Calculated properties

According to PBE0-D3(BJ), the gas-phase reaction HfBr2 → HfBr + Br has a Hf-Br internuclear distance to the outgoing ligand in the undissociated reactant of 2.460 angstrom, a total Wiberg-Mayer bond index to the leaving ligand of 1.04, a reciprocal of the compliance constant of the bond that breaks of 204 N/m, a Bader charge of the leaving ligand in the reactant of -0.66 e and a vertical bond dissociation energy, electronic energy only of 476 kJ/mol.